Simulation summary

AgZn4In (F-43m), neutral In-on-Zn antisite, 24-atom cell by GGA-PBEsol (remark: doubtful) → electronic density of states near the Fermi level (within about 0.4 eV) 0.339 states/eV per atom
Ga4AlAsSb4 (No. 160) by rev-vdW-DF2 → electronic density of states near the Fermi level (within about 0.4 eV) 0.054 states/eV per atom